Calculated properties

## c-BN, C(N)–V(B) pair, charge -1, spin 1/2, about Cs symmetry, nucleus: B with 4 N at 1.50 to 1.58 Å, 1.5 Å from the atom with the most spin, mean of 2 alike
DD-PBE0 on HSE06 geometries results
isotropic ¹¹B hyperfine coupling constant: -13.5 MHz
¹¹B anisotropic hyperfine constant b (A∥ = a + 2b): 1.88 MHz
¹¹B quadrupolar coupling constant C_Q: -0.64 MHz
spin density integrated over the atom's Voronoi cell: -0.006 electrons